Calculated properties

formula, system, theory, remark, thermochemical threshold energy at 0 K [eV]
the gas-phase dissociative ionization e⁻ + As(OEt)2 → As(OEt) + OEt⁺ (rearranged) + 2 e⁻, -, ωB97M-V//ωB97X-D3(BJ), not checked against measurements, 9.26
gas-phase dissociative electron attachment e⁻ + SnCl4(PMe3) → SnCl4⁻ + PMe3, -, PBE0-D3(BJ)//ωB97X-D3(BJ), not checked against measurements, -1.48
gas-phase dissociative electron attachment e⁻ + MoCl3(OEt) → MoCl2(OEt) + Cl⁻, -, r2SCAN-D4//ωB97X-D3(BJ), not checked against measurements, 0.04
the gas-phase dissociative electron attachment e⁻ + SiHCl → SiH + Cl⁻, -, B2GP-PLYP-D3(BJ)//ωB97X-D3(BJ), not checked against measurements, 0.84
gas-phase ion-pair formation e⁻ + TiCl3(StBu) → TiCl2(StBu)⁺ + Cl⁻ + e⁻, -, B2GP-PLYP-D3(BJ)//ωB97X-D3(BJ), not checked against measurements, 7.86
the gas-phase dissociative electron attachment e⁻ + BCl3(NH3) → BCl2(NH3)⁻ (as loosely held pieces) + Cl, -, B2GP-PLYP-D3(BJ)//ωB97X-D3(BJ), not checked against measurements, 4.53
gas-phase ion-pair formation e⁻ + AcOnBu → CH3CH2CH2CH2O⁻ + CH3CO⁺ + e⁻, parent molecule: butyl acetate, B2GP-PLYP-D3(BJ)//ωB97X-D3(BJ), not checked against measurements, 9.40
electron-induced loss of a singly charged oxygen cation from gas-phase MoO2FCl leaving neutral MoOFCl and 2 free electrons, -, B2GP-PLYP-D3(BJ)//ωB97X-D3(BJ), not checked against measurements, 20.14